Calculated properties

compound  symmetry  case  functional  result  lab value
tetragonal GaAl3As4  No. 115  -  GW (G0W0 from PBE)  calculated band gap 1.9 eV  Ga0.25Al0.75As (alloy, F-43m): band gap = 2.0 eV (300 K, indirect, Schottky barrier photoresponse)
C15 CaPd2  -  -  DFT-LDA  density of states within about 0.2 eV of the Fermi level 0.580 states/eV per atom  -
cubic Ga3AlSb4  No. 215  -  DFT (PBEsol)  lowest optical phonon at the zone centre (negative if imaginary) 48.60 cm⁻¹; mean lattice thermal conductivity at 300 K 30.99 W/(m K); mean lattice thermal conductivity at 300 K with a single isotope of each element 31.77 W/(m K)  -
KMgH3  Pm-3m  -0.75% uniaxial strain along [111]  DFT (PBE)  electron effective mass 0.36 m_e  -